DFT results

compound; space group; method; result
Co2Ni5Pt; Pbam; DFT-r2SCAN; "N(E_F) with SOC 0.99 per eV per atom; binding energy per atom relative to free atoms (SOC included) 4.68 eV per atom"
Fe2OF3; Cmcm; r2SCAN+U; "conduction-band effective mass along c 1.8 m_e; electron m* (∥ a) 31 m_e; effective electron mass in the b direction 40 m_e"
RbFePuS3; P2_1/m; DFT-HSE06; calculated smallest direct gap 1.80 eV
WRu2; C2/m; DFT-r2SCAN; "ħω_p 5.43 eV; r.m.s. Fermi speed 4.85 ×10⁵ m/s; ρ·λ 8.64 ×10⁻¹⁶ Ω m²; plasma frequency along the direction where it is lowest 4.47 eV; maximum plasma frequency 6.64 eV; best-axis ρλ 6.01 ×10⁻¹⁶ Ω m²"
BaPd2Si; Pnma; DFT-r2SCAN; "Ba 5p PDOS per atom integrated over occupied states 6.0; barium 5p band centre (filled states only, Fermi level at zero) -13.69 eV; Pd 4d PDOS per atom integrated over occupied states 9.4; palladium 4d band centre (filled states only, Fermi level at zero) -3.27 eV; Si 3p PDOS per atom integrated over occupied states 3.1; silicon 3p band centre (filled states only, Fermi level at zero) -3.20 eV"
NaMnTeO6; P-31c; DFT-r2SCAN; "magnitude of m_s(Mn) with SOC 1.98 μB; total m_s (with SOC) 2.00 μB per formula unit"
Sc2RhGe2; P4/mbm; DFT-r2SCAN; "principal EFG component V_zz at the Ge site 8.45 ×10²¹ V/m²; asymmetry parameter of the electric field gradient at Ge 0.72; size of the Ge NMR quadrupolar coupling C_Q 40.0 MHz; position of the highest-frequency peak in the germanium NQR spectrum 6.38 MHz"
HfZrCoSi2; C2/m; DFT-r2SCAN; largest on-site spin moment (sphere-integrated) 0.85 μB